crystal, system, functional, remark, energy relative to P on the surface [eV]
interstitial phosphorus just below the iridium (100) surface, "P: 1.7 at./nm², strongest-binding site ≤ 2.15 Å deep", RPBE on rescaled rev-vdW-DF2 geometries, "the same calculation in rev-vdW-DF2 missed its lab check on pure metals; the real surface reconstructs, unlike this one; a host atom moved far off its site; reference state: not fully relaxed", 2.86